r2SCAN on r2SCAN+rVV10 geometries run on hydroxylated m-HfO2(-111) slab with 2.3 singly coordinated and 2.3 bridge-bonded OH groups per nm² of surface, surface Hf atom (bonded to H and 6 O; 2.1 Å below the adsorbate-free surface's top heavy atom) beside intact adsorbed AlHMe2, adsorption density 0.76 nm⁻² (remark: a bond of the surface opens) finished: Bader charge of Hf (ground state) = 2.58 e, Bader charge of Hf (with the core hole, counting its charge) = 2.69 e